Simulation summary

Q: What does LAK on r2SCAN geometries give for an O atom (bonded to 2 In and 1 Ga; 2.97 Å from the defect) at an O vacancy (charge +2; the missing O was bonded to 1 In and 3 Zn; nearest metals Zn at 2.0 Å, Zn at 2.1 Å, In at 2.3 Å, Zn at 2.6 Å and In at 3.2 Å) in amorphous InGaZnO4 (remark: such values missed their lab check; a learned potential made the glass; the sign means little, as η is near 1)?
A: The ¹⁷O quadrupolar coupling constant C_Q is -3.56 MHz.